Calculations on the (110) surface of Mg2NiCu (Fm-3m) (4.3 Å film) with DFT (r2SCAN) yield a work function of 3.5 eV. Calculations on the (101) facet of Ba₄SnP (P4/mmm, No. 123) (18.2 Å thick film) with hybrid DFT (HSE06) yield a work function of 1.7 eV.